DFT results

Sr5Pd2Sn (Fmmm, #69), neutral strontium vacancy (3-fold site), calculated in a cell of 32 atoms by DFT-HSE06 -> near-Fermi-level density of states (DOS, window half-width ≈ 0.4 eV) 0.440 states/eV per atom
Ca2Pd3Al4Ge (P-4m2, #115) by DFT-r2SCAN -> near-Fermi-level density of states (DOS, window half-width ≈ 0.4 eV) 0.427 states/eV per atom
FeAl2 (Fd-3m) by r2SCAN-L -> near-Fermi-level density of states (DOS, window half-width ≈ 0.4 eV) 0.649 states/eV per atom
MnRh2Ga (P4/mmm, #123), lithium dopant on a gallium site, substitution level 1/8 by r2SCAN+rVV10 -> near-Fermi-level density of states (DOS, window half-width ≈ 0.4 eV) 0.538 states/eV per atom, spin polarization near the Fermi level 44.41 %, total spin magnetic moment of the cell 34.79 μ_B, largest on-site spin moment 3.896 μ_B
Sc4Ga5Al (P4/m, #83), neutral gallium vacancy (4-fold site), calculated in a cell of 30 atoms by DFT-PBEsol -> near-Fermi-level density of states (DOS, window half-width ≈ 0.4 eV) 0.526 states/eV per atom
BaScV2O8 (P-3m1, #164), neutral oxygen vacancy (1-fold site), calculated in a cell of 36 atoms by r2SCAN+rVV10 -> near-Fermi-level density of states (DOS, window half-width ≈ 0.4 eV) 0.408 states/eV per atom, spin polarization near the Fermi level -22.39 %, total spin magnetic moment of the cell 0.950 μ_B, largest on-site spin moment 0.147 μ_B
Hf2TiSe2Te4, arsenic dopant on a tellurium site (next to 3 Hf) in a sheet, substitution level 1/12 by DFT-HSE06 -> near-Fermi-level density of states (DOS, window half-width ≈ 0.4 eV) 0.111 states/eV per atom
Ta2Co3Sn (P63/mmc, #194) by vdW-DF3-opt2 -> near-Fermi-level density of states (DOS, window half-width ≈ 0.4 eV) 1.221 states/eV per atom
Pt5PdTe12 (C2/m, #12), neutral platinum vacancy (site 2 of 3), calculated in a cell of 36 atoms by r2SCAN-L -> near-Fermi-level density of states (DOS, window half-width ≈ 0.4 eV) 0.402 states/eV per atom
Ca2RuNiGe2 (P-4m2), Fe substituting for Ru, 1 in 4 by vdW-DF2 -> near-Fermi-level density of states (DOS, window half-width ≈ 0.4 eV) 0.669 states/eV per atom, spin polarization near the Fermi level 1.99 %, total spin magnetic moment of the cell 2.082 μ_B, largest on-site spin moment 2.123 μ_B
Zr3InN2 (P63/mmc, #194), phosphorus dopant on a nitrogen site, substitution level 1/12 by DFT (LDA) -> near-Fermi-level density of states (DOS, window half-width ≈ 0.4 eV) 0.471 states/eV per atom
Ti2VAu (P42/mmc, #131), neutral vanadium vacancy, calculated in a cell of 32 atoms by DFT-r2SCAN (remark: doubtful) -> near-Fermi-level density of states (DOS, window half-width ≈ 0.4 eV) 0.752 states/eV per atom, spin polarization near the Fermi level 3.97 %, total spin magnetic moment of the cell 6.502 μ_B, largest on-site spin moment 2.182 μ_B
Y3Cu7Zn2 (C2/m, #12), tantalum dopant on an yttrium site (16-fold site), substitution level 1/9 by DFT-HSE06 -> near-Fermi-level density of states (DOS, window half-width ≈ 0.4 eV) 0.478 states/eV per atom
CsRbHgF6 (P3m1, #156), neutral fluorine self-interstitial, calculated in a cell of 27 atoms by DFT-HSE06 (remark: doubtful: the cells may differ in a second way, such as a distortion that only some of them made, so their differences needn't come from the stated change) -> near-Fermi-level density of states (DOS, window half-width ≈ 0.4 eV) 0.287 states/eV per atom
W3VS4Se4 (Cm, #8), neutral sulfur-on-selenium antisite (site 4 of 4), calculated in a cell of 24 atoms by HSE12s (remark: doubtful: the cells may be in different spin or electronic states, so their differences needn't come from the stated change) -> near-Fermi-level density of states (DOS, window half-width ≈ 0.4 eV) 0.165 states/eV per atom
Ga5AlN3P3 (Cm, #8), neutral gallium vacancy (next to 3 N and 1 P), calculated in a cell of 36 atoms by DFT-PBEsol -> near-Fermi-level density of states (DOS, window half-width ≈ 0.4 eV) 0.229 states/eV per atom
Nb3Ru3GeSi2 (P-62m) by N12 -> near-Fermi-level density of states (DOS, window half-width ≈ 0.4 eV) 0.743 states/eV per atom
AgCuPS4 (I-4, #82), neutral sulfur-on-silver antisite, calculated in a cell of 35 atoms by r2SCAN+D4 -> near-Fermi-level density of states (DOS, window half-width ≈ 0.4 eV) 0.509 states/eV per atom
Ta2NbC3 (P-3m1), neutral Nb vacancy, 48-atom cell by HSE12s -> near-Fermi-level density of states (DOS, window half-width ≈ 0.4 eV) 0.255 states/eV per atom
Ru2Al3 (I4/mmm, #139), silver dopant on an aluminum site (next to 6 Al and 8 Ru), substitution level 1/15 by r2SCAN+SOC -> near-Fermi-level density of states (DOS, window half-width ≈ 0.4 eV) 0.320 states/eV per atom
Ti2TaMo2 (R-3m, #166), neutral titanium vacancy, calculated in a cell of 35 atoms by DFT-PBEsol -> near-Fermi-level density of states (DOS, window half-width ≈ 0.4 eV) 1.105 states/eV per atom
HfTaV2Ge2 (P4mm), neutral Hf vacancy, 24-atom cell by DFT-HSE06 -> near-Fermi-level density of states (DOS, window half-width ≈ 0.4 eV) 0.396 states/eV per atom
Ti4Nb3 (P21/m, #11), neutral titanium-on-niobium antisite (site 2 of 3), calculated in a cell of 28 atoms by DFT-HSE06 -> near-Fermi-level density of states (DOS, window half-width ≈ 0.4 eV) 1.105 states/eV per atom
HfIn2 (P4/mmm, #123), tin dopant on an indium site, substitution level 1/16 by r2SCAN+D3(BJ)-ATM+SOC -> near-Fermi-level density of states (DOS, window half-width ≈ 0.4 eV) 0.639 states/eV per atom